First-principles data

Within PBE, MgMnB (P6₂22) is found to have a net spin moment of 0.7 μB per atom. Within PBEsol0, Mg₂InVO₆ (Cc) is found to have a calculated minimum direct band gap of 4.306 eV. CdSn₅O₆ (P4mm) was studied in AM05 (remark: doubtful: it includes the strain energy of another functional's geometry), where its heat of formation equals -1.1 eV atom⁻¹. Within LDA, PdPtNi6 (Pmm2) (no spin) (remark: doubtful: it includes the strain energy of another functional's geometry) is found to have an energy with respect to the ferromagnetically initialized state of 43.61 meV per Ni atom. rock-salt RbH (Fm-3m) (+1.5% biaxial strain in the (001) plane) was studied in r2SCAN (remark: doubtful: the differences between the cells may be largely numerical noise or rounding), where its conduction-band effective mass equals 0.48 m_0. Within LAK, In3AlN4 (Pm) (-1.5% biaxial strain in the (001) plane) is found to have a hole eff. mass (directional harmonic avg.) of 0.375 m_0. HfZrN₂ (P6̄m2) was studied in WC (remark: doubtful), where its average band velocity magnitude at EF equals 4.692 10⁵ m/s. Within PBE, MnSiN₂ (manganese silicon nitride) (Pna2₁) is found to have a longest Mn–neighbour distance in the first coordination sphere of 2.112 Å. Within PBE0@PBE, RbSnBr₃ (rubidium tin bromide) (Pm3̄m) is found to have a calculated band gap Eg of 1.6 eV. Within r2SCAN, Pb₂SSe (C2/m) (+3% isotropic strain within the (001) plane) is found to have an atomic volume of 29 Å3/atom. Within LDA, PtPbCSn (P3m1) (remark: doubtful: it includes the strain energy of another functional's geometry) is found to have a heat of formation of 0.7 eV atom⁻¹. A two-dimensional (2D) nanosheet of BiGaSeTe₂ was studied in PBE0@PBE, where its calculated band gap Eg equals 2.3 eV.